Computed values

MgN2Zr [No. 62] was studied in HSE06 hybrid DFT, where its computed band gap equals 2.5 eV.

Within DFT-LDA, Cl6IrMgRb(11-20) [No. 149] (6.3 Å film) is found to have an electron affinity of 5.7 eV.

Within DFT (PBEsol), a (110) film of Ta8Rh (about 14 Å thick, with V for the outermost Ta) is found to have a computed band gap of 0.0 eV.

Mo replacing Ti (Mo_{Ti}) in Al2NiRu2Ti [No. 99] (1 in 4) was studied in OFR2, where its density of states within about 0.4 eV of the Fermi level equals 0.558 states/eV per atom.

H6Mg2Ru(111) [No. 225] (11.4 Å film) was studied in HSE06 hybrid DFT, where its computed band gap equals 4.5 eV.

Within HSE06 hybrid DFT, Be replacing Mg (Be_{Mg}) in geikielite (magnesium titanate) [No. 148] (1 in 8) is found to have a substitution energy of 1.2 eV.

Within HSE06+D3(BJ), a neutral S antisite on the Sn site (S_{Sn}) (next to 2 S and 4 Se) in SSe5Sn2Zr [No. 8] (27-atom cell) is found to have a computed widest gap near the Fermi level of 0.967 eV and a computed gap between filled and empty levels of 0.967 eV.

PdPt8 [No. 139] was studied in EAM (force field), where its shear modulus (Hill average) equals 63.43 GPa, its Young's modulus (Hill average) equals 177.1 GPa, its elastic constant C11 equals 375.9 GPa, its elastic constant C12 equals 221.2 GPa, its elastic constant C13 equals 253.3 GPa and its elastic constant C33 equals 345.0 GPa.

NbTi(110) [No. 221] (4.6 Å film) was studied in DFT-LDA, where its work function equals 4.1 eV.

Within r2SCAN meta-GGA, a neutral In antisite on the Ni site (In_{Ni}) (next to 8 In and 3 Ni) in AgIn9Ni5 [No. 157] (30-atom cell) is found to have a density of states within about 0.4 eV of the Fermi level of 0.257 states/eV per atom.

A neutral vacancy on the Y sublattice (V_{Y}) (next to 1 P, 2 Sb and 3 Te) in PSb3Te4Y8 [No. 166] (32-atom cell) was studied in SOGGA, where its density of states within about 0.4 eV of the Fermi level equals 0.330 states/eV per atom.

Within PET-MAD-S 1.6+D3(BJ) (machine-learned potential), C replacing Ge (C_{Ge}) (site 1 of 5) in Ge5Si2Sn5 [No. 156] (1 in 15) is found to have a substitution energy of 2.0 eV.

Within PBEsol+DMFT, Co2FePd2 [No. 2] is found to have a largest lasting moment of a d shell in the paramagnet of 2.548 μB and a largest instantaneous moment of a d shell of 2.784 μB.

F replacing O (F_{O}) (6-fold site) in CaCd2Cs2O4 [No. 12] (1 in 12) was studied in r2SCAN meta-GGA, where its lattice constant a equals 13.75 Å, its lattice constant b equals 3.750 Å, its lattice constant c equals 9.500 Å, its mean distance from the doped site to its nearest neighbour equals 2.398 Å and its change in volume per atom equals 1.316 %.

Within r2SCAN meta-GGA, P replacing N (P_{N}) (site 2 of 4) in CHf2N4Ti3 [No. 107] (1 in 20) is found to have a density of states within about 0.4 eV of the Fermi level of 0.367 states/eV per atom.

Within WC, a slab model of the (001) surface of indium(I) selenide (In2Se) (about 9 Å thick, with Tl for the outermost In) is found to have a work function of 3.2 eV.